DFT results

Formula & Space group & Case & Theory & Remark & Result \\
\hline
Cu$_{3}$La$_{3}$Sb$_{4}$ & No. 220 & -0.75% (110) biaxial strain & r²SCAN & - & median energy of optical excitations 2.420 eV; energy difference ΔE with respect to the unstrained lattice 1.425 meV per atom; average in-plane stress (σ$_{xx}$ + σ$_{yy}$)/2 (tensile > 0) -1.168 GPa \\
AlAgO$_{2}$ & No. 33 & - & r²SCAN & - & median energy of optical excitations 8.409 eV \\
AcLaBa$_{2}$O$_{4}$Cl$_{2}$ & No. 38 & - & GGA-PBEsol & - & median energy of optical excitations 8.093 eV \\
ZrSe$_{3}$ & No. 11 & - & r²SCAN+D3(BJ) & - & median energy of optical excitations 4.246 eV \\
C2 K1 O6 Sc1 & R$\bar{3}$ & at the lattice parameters of KTlC$_{2}$O$_{6}$ & r²SCAN & - & median energy of optical excitations 10.45 eV \\
As$_{4}$GeS$_{8}$ & No. 216 & at 4.5 GPa & rSCAN & - & median energy of optical excitations 3.934 eV \\
AgLi$_{2}$AsSeS$_{3}$ & No. 8 & - & mBEEF & - & median energy of optical excitations 5.589 eV \\
OsMoKO$_{6}$ & No. 149 & - & r²SCAN & - & median energy of optical excitations 4.520 eV \\
Ga$_{3}$Y$_{5}$N$_{8}$ & No. 21 & at the lattice parameters of Sc$_{5}$Ga$_{3}$N$_{8}$ & mBJ & - & median energy of optical excitations 7.765 eV \\
InCd$_{2}$AgS$_{4}$ & No. 8 & - & r²SCAN & - & median energy of optical excitations 5.689 eV \\
cubic TiPbO$_{3}$ & No. 221 & - & TASK & - & median energy of optical excitations 6.589 eV \\
beta-PbO & - & +2% uniaxial deformation along [010] & AK13 & - & median energy of optical excitations 6.102 eV \\
Sc2In2As3F3 & C2 & - & r²SCAN & - & median energy of optical excitations 3.041 eV \\
SiBr4 & I-43m & - & HSE06+BSE & - & median energy of optical excitations 8.436 eV \\
Al$_{4}$CaBaSe$_{4}$Te$_{4}$ & No. 21 & - & GGA-PBEsol & - & median energy of optical excitations 4.726 eV \\
Zr$_{2}$SOH$_{2}$Br$_{2}$ & No. 6 & [100], [010] shear strain component = +3.6% & r²SCAN+D3(BJ) & - & median energy of optical excitations 6.003 eV; energy difference ΔE with respect to the unstrained lattice 4.939 meV per atom; shear stress 2.557 GPa \\
zircon-type ScVO4 & I41/amd & -3.6% uniaxial strain along [001] & GGA-PBEsol & - & median energy of optical excitations 6.414 eV; energy difference ΔE with respect to the unstrained lattice 13.27 meV per atom; uniaxial tensile stress (negative in compression) -10.33 GPa \\
SbOI & No. 129 & - & DFT-LDA & - & median energy of optical excitations 4.111 eV \\
NaBe2Zn2P3 & R-3m & R-3m order with 100% unlike pairs & HSE & - & median energy of optical excitations 5.272 eV; relative energy taking the R$\bar{3}$m atomic ordering with 67% unlike-species pairs as zero -23.96 meV per atom \\
double perovskite TaAlSr$_{2}$O$_{6}$ & - & +1% uniaxial deformation along [110] & TASK & - & median energy of optical excitations 11.15 eV \\
Mg$_{2}$SiO$_{4}$ & No. 164 & -2.25% uniaxial deformation along [1$\bar{1}$00] & GGA-PBEsol & - & median energy of optical excitations 11.87 eV; energy difference ΔE with respect to the unstrained lattice 2.630 meV per atom; uniaxial tensile stress (negative in compression) -3.463 GPa \\
SnCa$_{2}$GeO$_{6}$ & No. 87 & - & GGA-PBEsol & - & median energy of optical excitations 8.392 eV \\
GaInCl$_{6}$ & No. 5 & - & DFT-LDA & - & median energy of optical excitations 8.183 eV \\
Al$_{2}$GaB$_{2}$As$_{5}$ & No. 160 & - & GGA-PBEsol & - & median energy of optical excitations 4.324 eV \\
SnGe$_{2}$Br$_{6}$ & No. 12 & - & rSCAN & - & median energy of optical excitations 5.234 eV \\
SbF$_{3}$ & No. 40 & - & r²SCAN+rVV10 & doubtful: it relaxed to a cell whose proportions differ from the given one's by over 8% & median energy of optical excitations 8.241 eV \\
Ge$_{2}$SiN$_{4}$ & No. 122 & +1% uniaxial deformation along [001] & r²SCAN & - & median energy of optical excitations 9.329 eV; energy difference ΔE with respect to the unstrained lattice 0.647 meV per atom; uniaxial tensile stress (negative in compression) 2.075 GPa \\
Cu2InGaS4 & I-42m & - & GGA-PBEsol & - & median energy of optical excitations 4.150 eV \\
HfO$_{3}$ & No. 63 & +1% (010) biaxial strain & rev-vdW-DF2 & - & median energy of optical excitations 9.041 eV; energy difference ΔE with respect to the unstrained lattice 2.120 meV per atom; average in-plane stress (σ$_{xx}$ + σ$_{yy}$)/2 (tensile > 0) 3.191 GPa \\
Bi$_{2}$Ca$_{2}$KCs & No. 99 & - & TPSS & - & median energy of optical excitations 3.098 eV \\
MgTe & No. 216 & uniaxially strained by -4.5% along [111], zero transverse strain & r²SCAN & - & median energy of optical excitations 5.648 eV; energy difference ΔE with respect to the unstrained lattice 13.90 meV per atom; uniaxial tensile stress (negative in compression) -2.961 GPa \\
chalcopyrite AlAgSe$_{2}$ & - & -1% uniaxial deformation along [001] & r²SCAN & - & median energy of optical excitations 5.857 eV; energy difference ΔE with respect to the unstrained lattice 0.223 meV per atom; uniaxial tensile stress (negative in compression) -0.282 GPa \\